Q: What does DD-PBE0 on HSE06 geometries give for Pt_Si in zinc-blende SiGe [F4̄3m] (an ordered alloy, charge +1, spin 1/2, about C3v symmetry, nucleus: Pt with 4 Ge at 2.42 to 2.43 Å, part of the defect and with the most spin) (remark: transition-metal guests' couplings missed their lab check; sensitive to the k-mesh; the orbital term is left out, and may be large)?
A: The axial ¹⁹⁵Pt hyperfine coupling b (A∥ = a + 2b) is 225 MHz.

Q: What does rev-vdW-DF2 give for SiHI₃* → SiI₃* + H* on the Mo/Si-terminated (110) surface of tetragonal MoSi₂ (remark: it probably has a faster way to split)?
A: The Si-H distance in the transition state (breaking bond) is 2.90 Å, the magnitude of the transition state's imaginary frequency (rigid slab) is 589 cm-1, the net Bader charge on the adsorbate in the transition state is -1.04 e and the zero-point correction to the forward barrier is -0.06 eV.

Q: What does r2SCAN+rVV10 give for the ligand transfer F* + AlCl2(CH3) → Cl* + AlFCl(CH3), which hands Cl to a top Si atom (originally bonded to 3 O and 1 F) on amorphous SiO₂ with 4.1 F/nm² (1.45 nm² cell) (remark: one patch of a glass that a learned potential made; the surface is metastable, as it has a lower form)?
A: The zero-point correction to the activation barrier (from the adsorbed state) is -0.01 eV, the zero-point correction to the transition-state energy (relative to the separated reactants) is 0.01 eV, the zero-point correction to the adsorption energy before reaction is 0.03 eV and the zero-point correction to the reaction energy (from the separated reactants to the separated products) is -0.01 eV.

Q: What does r2SCAN+rVV10 give for a free-standing (010) film of 6 cation layers cut from polar orthorhombic (Pca21) ZrO2 (polar axis c, with 4 H2O taken up on each face per 27 Å² cell) (remark: this method missed its lab check; the bare film is only metastable)?
A: The energy change from the bare film (per H2O taken up, negative if favorable) is -1.304 eV.

Task: estimate the optB86b-vdW on r2SCAN geometries result for Sn impurity in iridium(IV) oxide [P4₂/mnm] (rich limits set by the pure elements or spontaneous vacancies, ignoring other compounds) (remark: not checked against measurements).
Answer: equilibrium activation energy of diffusion as an interstitial, from its most stable site (Ir-rich) 7.20 eV and equilibrium activation energy of diffusion as an interstitial, from its most stable site (O-rich) 10.03 eV

Task: estimate the r2SCAN result for a free-standing (101̄1) slab, 0.78 nm thick, of tantalum disilicide [P6₂22] (20 atomic layers, both faces Si-terminated and cut 0.67 Å above the next Si layer, 300 K, current along [1-210], by projection on atomic spheres).
Answer: share of the ballistic conductance (layer 7 from the top, Ta) 10.9 %, share of the ballistic conductance (layer 8 from the top, Si) 1.8 %, share of the ballistic conductance (layer 9 from the top, Si) 1.0 %, share of the ballistic conductance (layer 10 from the top, Si) 1.6 %, share of the ballistic conductance (layer 11 from the top, Si) 1.1 % and share of the ballistic conductance (layer 12 from the top, Si) 1.0 %

Q: What does HSE06 on r2SCAN geometries give for an H atom (of a hydroxyl; nearest O at 0.985 and 2.55 Å; its O has Zn at 1.99 Å (which has 4 O), Zn at 2.02 Å (5 O), Zn at 2.08 Å (4 O)) at interstitial H (charge -1; as a hydroxyl; nearest metals In at 2.2 Å, Zn at 2.3 Å, Zn at 2.3 Å, Zn at 2.5 Å and Zn at 2.8 Å) in amorphous indium zinc oxide with an atomic In:Zn ratio of 1:1 (remark: such values missed their lab check, which had only other elements; a learned potential made the glass; it may ionize in a larger cell; metals trap two of the electrons, and in HSE06 such forms are almost never as stable as charge +1)?
A: The quadrupole coupling C_Q of ²H is 0.248 MHz and the field-gradient asymmetry η is 0.02.

Task: estimate the rev-vdW-DF2 result for C2H2 adsorbed on Al/Cu-terminated θ-CuAl2(101) (remark: this method missed its lab check).
Answer: adsorption energy (negative if bound) -2.01 eV and formation energy (against CH4(g) and H2(g)) 2.49 eV